* Ga substituting for one Si atom 4.2 Å beneath the Ru/Si-terminated (110) surface of CsCl-type RuSi: r2SCAN+rVV10 on rescaled rev-vdW-DF2 geometries (remark: the same calculation in rev-vdW-DF2 missed its lab check on pure metals) E_form(Ga_Si) with respect to GaH3(g) − 3/2 H2(g) and solid Si -1.17 eV